DFT results

## BaPdInGe2 (space group I4mm)
r2SCAN results
reflectivity at 450 nm: 45 %
reflectivity at 550 nm: 55 %
reflectivity at 633 nm: 60 %
reflectivity at 650 nm: 61 %

## Ca2InRuO6 (space group C2/m)
r2SCAN results
mean atomic volume: 12.3 Å3/atom